Simulation summary

With rev-vdW-DF2, we obtain for Al(C2H5)3 adsorbed on Al-terminated γ-TiAl(110) precovered with 8.8 CH3 per nm² (1.37 nm² cell) (remark: the surface itself rearranges; the layer has a lower arrangement that the search missed; the search may have missed a lower arrangement of the layer; may include a further rebuilding of the surface; the layer is metastable) an adsorption-induced work function shift Δφ of -0.26 eV and an upper end of the adsorbate's harmonic vibrational spectrum of 2986 cm-1.